* amorphous SiO2 dried to 1.4 free OH per nm², with strained Si atoms exposed, HfCl4 adsorbed on a full inhibitor layer of aniline (bound by aniline → C6H6N* + H*; 1.4 per nm²), less one molecule per cell,, surface cell area 1.45 nm²: rev-vdW-DF2//r2SCAN+rVV10 (remark: not checked against measurements; one patch of a glass that a learned potential made; the slab has a lower form) E_ads of the molecule (negative = bound) -1.21 eV